Calculated properties

1. F on O's site in amorphous In-Ga-Zn oxide (In:Ga:Zn = 2:1:2), charge +1, as a fluoride ion, with F bonded to Ga at 2.05 Å, Zn at 2.07 Å, Zn at 2.13 Å: r2SCAN meta-GGA (remark: a learned potential made the glass) highest local vibrational mode frequency of the defect (harmonic, frozen host) 318 1/cm, Bader charge on that F atom -0.80 e
2. gas-phase reaction BiCl2I → BiCl2 + I: PBE0-D3(BJ) (remark: not checked against measurements) bond dissociation enthalpy (BDE) at 298 K 196.9 kJ mol⁻¹, ΔS of reaction at T = 298 K and p = 1 bar 125 J/(mol K)